Simulation summary

At the HSE06 level, InB3P4 (Cm, monoclinic) shows an E_form of -0.1 eV per atom.
At the HSE06 level, MgLi2SnTe4 (I-4, tetragonal) (under an applied pressure of 3 GPa) shows a volume strain ε_V of -9.287 %.